Calculated properties

Q: What does DFT-PBE give for the (001) surface of ZrTiO4 (space group P2/c) (5.1 Å film)?
A: The VBM depth below vacuum is 5.98 eV.